[BEEF-vdW] CaPd4Al6 in P-6m2, neutral Al vacancy (12-fold site), 33-atom cell, from the pure elements (remark: doubtful: it includes the strain energy of another functional's geometry): defect formation enthalpy ΔHf = 1.52 eV
[DFT-HSE06] Sc2S in P4/nmm, neutral O interstitial, 24-atom cell, S-rich (remark: doubtful: it includes the strain energy of another functional's geometry): defect formation enthalpy ΔHf = -5.23 eV
[DFT-PBEsol] SrMg2N2 in P4mm, neutral Sr vacancy, 30-atom cell, from the pure elements: defect formation enthalpy ΔHf = 4.03 eV
[DFT-PBEsol] trigonal Au3Ag7Sn in No. 156, neutral silver vacancy defect (Vac_Ag) (next to 7 Ag, 2 Au and 2 Sn), 33-atom cell, from the pure elements: defect formation enthalpy ΔHf = 0.56 eV